At the LAK on r2SCAN geometries level, an O atom (bonded to 4 Ga; 2.78 Å from the defect) at an O vacancy holding one H (charge +1; as H on metal; the missing O was bonded to 3 Ga; nearest metals Ga at 1.7 Å, Ga at 2.3 Å, Ga at 2.5 Å, Ga at 2.9 Å and Ga at 3.3 Å) in amorphous Ga-Zn-O with Ga:Zn = 5:1 (remark: such values missed their lab check; a learned potential made the glass) shows a quadrupole coupling C_Q of ¹⁷O of -2.27 MHz.